First-principles data

At the transition-state theory on optB88-vdW//r2SCAN+rVV10 level, the reaction Mo(CO)6 → MoC6O6(NH2)* (in which the surface's Si-N bond parts, with what it took from the surface in brackets) at a full inhibitor layer of benzotriazole (bound by benzotriazole + NH2* → C6H4N3* + NH3; 3.4 per nm²), less one molecule per cell, on amorphous Si3N4 surface with 4.3 NH2 nm⁻² and 4.3 NH nm⁻² (A = 1.16 nm², P = 10 Pa) (remark: not checked against measurements; from a constrained structure, not a true saddle; its edge-sharing tetrahedra may be unusually reactive; one patch of a glass that a learned potential made; the slab has a lower form; with estimated vibrations) shows a log10 of the surface reaction rate constant relative to the adsorbed state, k in s⁻¹, T = 250 °C of -23.3.